First-principles data

PET-OMat-S (machine-learned potential) predicts that ScIrCoSn (F-43m) has an arithmetic mean of the Voigt and Reuss shear moduli of 65.35 GPa, a polycrystalline Young's modulus (Hill) of 171.4 GPa, an elastic stiffness constant C11 of 208.4 GPa, an elastic stiffness constant C12 of 123.6 GPa, an elastic stiffness constant C44 of 87.37 GPa and an isotropic Poisson ratio (VRH) of 0.312.
EAM (force field) gives Co2Cu2Ni (P-1) (P-1 order with 61% unlike pairs) an arithmetic mean of the Voigt and Reuss shear moduli of 67.31 GPa, a polycrystalline Young's modulus (Hill) of 176.4 GPa, a maximum phonon frequency at Γ (simulation cell) of 306.6 cm^-1, an energy relative to the ordered C2/m structure of -1.503 meV per atom, an isotropic Poisson ratio (VRH) of 0.310 and a speed of sound (longitudinal, polycrystalline) of 5.242 km s⁻¹.
DFT-PBEsol gives PbBiAsSe5 (P-1) an arithmetic mean of the Voigt and Reuss shear moduli of 14.36 GPa, a polycrystalline Young's modulus (Hill) of 36.90 GPa, an isotropic Poisson ratio (VRH) of 0.285, a speed of sound (longitudinal, polycrystalline) of 2.633 km s⁻¹ and a v_t (polycrystal) of 1.445 km s⁻¹.
PET-OMat-S (machine-learned potential) gives Mn4CuTe8 (F-43m) an arithmetic mean of the Voigt and Reuss shear moduli of 14.23 GPa, a polycrystalline Young's modulus (Hill) of 37.29 GPa, an elastic stiffness constant C11 of 51.76 GPa, an elastic stiffness constant C12 of 23.27 GPa, an elastic stiffness constant C44 of 14.22 GPa and an isotropic Poisson ratio (VRH) of 0.310.
DFT-r2SCAN gives Pb7SnSe8 (Fm-3m) (on the lattice of Pb7SnS8) an arithmetic mean of the Voigt and Reuss shear moduli of 35.04 GPa, a polycrystalline Young's modulus (Hill) of 91.46 GPa, an elastic stiffness constant C11 of 199.0 GPa, an elastic stiffness constant C12 of 17.72 GPa, an elastic stiffness constant C44 of 16.19 GPa and an isotropic Poisson ratio (VRH) of 0.305.
DFT-r2SCAN predicts that wurtzite HgS has an arithmetic mean of the Voigt and Reuss shear moduli of 14.71 GPa, a polycrystalline Young's modulus (Hill) of 40.68 GPa, an elastic stiffness constant C11 of 78.70 GPa, an elastic stiffness constant C12 of 51.07 GPa, an elastic stiffness constant C13 of 42.45 GPa and an elastic stiffness constant C33 of 89.86 GPa.
DFT-PBEsol gives Al8P5Bi3 (Amm2) an arithmetic mean of the Voigt and Reuss shear moduli of 33.59 GPa, a polycrystalline Young's modulus (Hill) of 86.23 GPa, an isotropic Poisson ratio (VRH) of 0.283, a speed of sound (longitudinal, polycrystalline) of 5.091 km s⁻¹, a v_t (polycrystal) of 2.799 km s⁻¹ and an elastic Debye temperature θ_D of 321.4 K.
EAM (force field) predicts that Fe5CoNi6 (Cmmm) has an arithmetic mean of the Voigt and Reuss shear moduli of 56.55 GPa, a polycrystalline Young's modulus (Hill) of 150.2 GPa, an isotropic Poisson ratio (VRH) of 0.328, a speed of sound (longitudinal, polycrystalline) of 5.103 km s⁻¹, a v_t (polycrystal) of 2.581 km s⁻¹ and an elastic Debye temperature θ_D of 384.4 K.
DFT-r2SCAN predicts that Sr2UZnO6 (Fm-3m) has an arithmetic mean of the Voigt and Reuss shear moduli of 50.89 GPa, a polycrystalline Young's modulus (Hill) of 135.1 GPa, an elastic stiffness constant C11 of 199.2 GPa, an elastic stiffness constant C12 of 95.31 GPa and an elastic stiffness constant C44 of 50.22 GPa.
SevenNet-0 (machine-learned potential) predicts that ZrFe6P4 (P-6m2) has an arithmetic mean of the Voigt and Reuss shear moduli of 42.66 GPa, a polycrystalline Young's modulus (Hill) of 118.0 GPa, an elastic stiffness constant C11 of 211.1 GPa, an elastic stiffness constant C12 of 140.5 GPa, an elastic stiffness constant C13 of 144.2 GPa and an elastic stiffness constant C33 of 243.1 GPa.
PET-OMat-S (machine-learned potential) gives ScPt5As (P4/mmm) an arithmetic mean of the Voigt and Reuss shear moduli of 67.11 GPa, a polycrystalline Young's modulus (Hill) of 179.5 GPa, an elastic stiffness constant C11 of 260.4 GPa, an elastic stiffness constant C12 of 150.7 GPa, an elastic stiffness constant C13 of 144.7 GPa and an elastic stiffness constant C33 of 255.4 GPa.
PET-OMAD-S (machine-learned potential) predicts that MgZr6Al (Amm2) has an arithmetic mean of the Voigt and Reuss shear moduli of 37.21 GPa, a polycrystalline Young's modulus (Hill) of 97.23 GPa, a maximum phonon frequency at Γ (simulation cell) of 294.0 cm^-1, an energy relative to the ordered P4/mmm structure of -0.228 meV per atom, an isotropic Poisson ratio (VRH) of 0.306 and a speed of sound (longitudinal, polycrystalline) of 4.739 km s⁻¹.
PET-OMat-S (machine-learned potential) predicts that MoReGaC (P-3m1) has an arithmetic mean of the Voigt and Reuss shear moduli of 64.49 GPa, a polycrystalline Young's modulus (Hill) of 173.2 GPa, an elastic stiffness constant C11 of 237.9 GPa, an elastic stiffness constant C12 of 113.0 GPa, an elastic stiffness constant C13 of 184.0 GPa and an elastic stiffness constant C33 of 307.2 GPa.
PET-OMAD-S (machine-learned potential) gives Ge3Sn6C (R3m) an arithmetic mean of the Voigt and Reuss shear moduli of 20.80 GPa, a polycrystalline Young's modulus (Hill) of 55.21 GPa, an elastic stiffness constant C11 of 80.05 GPa, an elastic stiffness constant C12 of 37.10 GPa, an elastic stiffness constant C13 of 36.31 GPa and an elastic stiffness constant C33 of 101.9 GPa.
PET-OMat-S (machine-learned potential) predicts that CrPd2 (P21/m) has an arithmetic mean of the Voigt and Reuss shear moduli of 58.26 GPa, a polycrystalline Young's modulus (Hill) of 151.4 GPa, an isotropic Poisson ratio (VRH) of 0.299, a speed of sound (longitudinal, polycrystalline) of 4.557 km s⁻¹, a v_t (polycrystal) of 2.439 km s⁻¹ and an elastic Debye temperature θ_D of 329.1 K.
SevenNet-0 (machine-learned potential) gives ordered Sn0.25Ge0.125Si0.625 (Cmm2) an arithmetic mean of the Voigt and Reuss shear moduli of 26.63 GPa, a polycrystalline Young's modulus (Hill) of 69.86 GPa, an isotropic Poisson ratio (VRH) of 0.311, an empirically estimated Vickers hardness of 4.021 GPa, a speed of sound (longitudinal, polycrystalline) of 4.985 km s⁻¹ and a v_t (polycrystal) of 2.608 km s⁻¹.
MACE-MPA-0 (machine-learned potential) predicts that BeCu2PbSe4 (Aem2) has an arithmetic mean of the Voigt and Reuss shear moduli of 17.31 GPa, a polycrystalline Young's modulus (Hill) of 46.85 GPa, a maximum phonon frequency at Γ (simulation cell) of 465.0 cm^-1, an energy relative to the ordered I-42m structure of 4.881 meV per atom, an isotropic Poisson ratio (VRH) of 0.353 and a speed of sound (longitudinal, polycrystalline) of 3.573 km s⁻¹.
MACE-MPA-0 (machine-learned potential) gives Mn4FeRu3Ni4Al4 (P-43m) an arithmetic mean of the Voigt and Reuss shear moduli of 73.70 GPa, a polycrystalline Young's modulus (Hill) of 194.3 GPa, an elastic stiffness constant C11 of 222.9 GPa, an elastic stiffness constant C12 of 156.1 GPa, an elastic stiffness constant C44 of 124.2 GPa and an isotropic Poisson ratio (VRH) of 0.318.
PET-OMat-S (machine-learned potential) gives Co7Al (Fm-3m) an arithmetic mean of the Voigt and Reuss shear moduli of 75.85 GPa, a polycrystalline Young's modulus (Hill) of 194.7 GPa, an elastic stiffness constant C11 of 202.1 GPa, an elastic stiffness constant C12 of 123.7 GPa, an elastic stiffness constant C44 of 117.7 GPa and an isotropic Poisson ratio (VRH) of 0.283.
DFT-r2SCAN gives LiLuPtGe (F-43m) (on the lattice of LiLuNiGe) an arithmetic mean of the Voigt and Reuss shear moduli of 72.85 GPa, a polycrystalline Young's modulus (Hill) of 193.8 GPa, an elastic stiffness constant C11 of 245.7 GPa, an elastic stiffness constant C12 of 163.1 GPa and an elastic stiffness constant C44 of 106.5 GPa.
PET-OMat-S (machine-learned potential) predicts that Cr2NiAu (P4/mmm) has an arithmetic mean of the Voigt and Reuss shear moduli of 100.5 GPa, a polycrystalline Young's modulus (Hill) of 260.2 GPa, a maximum phonon frequency at Γ (simulation cell) of 292.2 cm^-1, an isotropic Poisson ratio (VRH) of 0.294, a speed of sound (longitudinal, polycrystalline) of 5.439 km s⁻¹ and a v_t (polycrystal) of 2.937 km s⁻¹.
DFT-PBEsol predicts that Sr2NbIrO6 (Fm-3m) has an arithmetic mean of the Voigt and Reuss shear moduli of 76.57 GPa, a polycrystalline Young's modulus (Hill) of 203.4 GPa, an elastic stiffness constant C11 of 384.9 GPa, an elastic stiffness constant C12 of 103.7 GPa and an elastic stiffness constant C44 of 49.72 GPa.
MACE-MPA-0 (machine-learned potential) predicts that MoPt2Cu (I4/mmm) has an arithmetic mean of the Voigt and Reuss shear moduli of 103.2 GPa, a polycrystalline Young's modulus (Hill) of 273.7 GPa, an elastic stiffness constant C11 of 353.7 GPa, an elastic stiffness constant C12 of 217.1 GPa, an elastic stiffness constant C13 of 205.1 GPa and an elastic stiffness constant C33 of 403.7 GPa.
SevenNet-0 (machine-learned potential) gives Hg2Mg5S7 (I-4m2) an arithmetic mean of the Voigt and Reuss shear moduli of 18.81 GPa, a polycrystalline Young's modulus (Hill) of 50.35 GPa, an elastic stiffness constant C11 of 82.38 GPa, an elastic stiffness constant C12 of 28.28 GPa, an elastic stiffness constant C13 of 44.50 GPa and an elastic stiffness constant C33 of 67.38 GPa.